First-principles data

the a fault with a vector of about [0.62 -0.62 0.62], which began as the antiphase boundary on (1 2 1) with displacement vector 1/2[1 -1 1] in CsCl-type OsAl was studied in PBEsol (remark: not checked against measurements; it slid to another displacement vector as it relaxed), where its antiphase boundary energy equals 0.553 J/m².
the relaxed (1 2 1) fault (1/2[1 1̄ 1] APB → R ≈ [0.59 -0.59 0.59]) in the CsCl-type phase of RuAl was studied in RPBE (remark: not checked against measurements; it slid to another displacement vector as it relaxed), where its antiphase boundary energy equals 0.865 J/m².
Within PBEsol, the relaxed (1 1 0) fault (1/2[1 1̄ 1] APB → R ≈ [0.67 -0.67 0.5]) in the CsCl-type phase of IrAl (remark: not checked against measurements; it slid to another displacement vector as it relaxed) is found to have an antiphase boundary energy of 0.527 J/m².
Within r2SCAN, the Si-rich antiphase boundary on (1 1 1) with displacement vector 1/2[1 0 0] in fluorite NiSi2 (remark: not checked against measurements) is found to have an antiphase boundary energy (at the chemical potential of elemental Si) of 1.001 J/m².
the a fault with a vector of about [0.58 -0.66 0.5], which began as the Rh-rich antiphase boundary on (2 1 0) with displacement vector 1/2[1 -1 1] in CsCl-type RhAl was studied in PBEsol (remark: not checked against measurements; it slid to another displacement vector as it relaxed), where its antiphase boundary energy (at the chemical potential of elemental Al) equals 2.681 J/m².
Within r2SCAN, the antiphase boundary on (1 0 0) with displacement vector 1/3[0 0 1] in C11b WSi2 (remark: not checked against measurements) is found to have an antiphase boundary energy of 2.399 J/m².
the relaxed (1 1 0) fault (1/2[1 1̄ 1] APB → R ≈ [0.7 -0.7 0.5]) in the CsCl-type phase of NiAl was studied in RPBE (remark: not checked against measurements; it slid to another displacement vector as it relaxed), where its antiphase boundary energy equals 0.448 J/m².
the Si-rich antiphase boundary on (0 0 1) with displacement vector 1/3[0 0 1] in C11b MoSi2 was studied in RPBE (remark: not checked against measurements), where its antiphase boundary energy (at the chemical potential of elemental Si) equals 3.050 J/m².